Computed values

We ran r²SCAN on B2 Co1 Mn2 (space group P4/mbm, tetragonal) and found that its net magnetic moment μ is 1.39 μ_B/atom.
When I1 Se15 V16 (space group Cm, monoclinic) is calculated with r²SCAN, the net magnetic moment μ is 0.00 μ_B/atom.
When Nb2 O6 Ta1 (space group P4_2/mnm, tetragonal) is calculated with r²SCAN, the net magnetic moment μ is 0.00 μ_B/atom.
We ran r²SCAN on Fe31 P1 (space group Fm-3m, cubic) and found that its net magnetic moment μ is 2.51 μ_B/atom.
We ran r²SCAN on In2 Mg5 (space group Ibam, orthorhombic) and found that its net magnetic moment μ is 0.00 μ_B/atom.
When As1 Nb3 Te3 (space group P6_3/m, hexagonal) is calculated with r²SCAN+rVV10, the net magnetic moment μ is 0.00 μ_B/atom.
When Ga2 In1 Tm5 (space group I4/mcm, tetragonal) is calculated with r²SCAN (remark: 4f moments left out), the net magnetic moment μ is 0.00 μ_B/atom.
We ran r²SCAN on Hf5 N2 (space group C2/c, monoclinic) and found that its net magnetic moment μ is 0.00 μ_B/atom.
We ran HSE on Ba8 La15 O32 W1 (space group R-3m, rhombohedral) (remark: the magnetic order is undecided) and found that its net magnetic moment μ is 0.05 μ_B/atom.
We ran r²SCAN on Ag1 Hf4 N3 (space group R-3m, rhombohedral) and found that its net magnetic moment μ is 0.00 μ_B/atom.
When SnSbSe2Cl (space group C2/m) is calculated with r²SCAN+rVV10, the net magnetic moment μ is 0.00 μ_B/atom.
We ran r²SCANh on Ag8 Cd4 Ge1 S16 Si3 (space group I-4m2, tetragonal) and found that its net magnetic moment μ is 0.00 μ_B/atom.